Calculated properties

GeAsSe (Pnna) was studied in r²SCAN+D3(BJ), where its longest distance from Se to its first shell of neighbours equals 2.378 Å.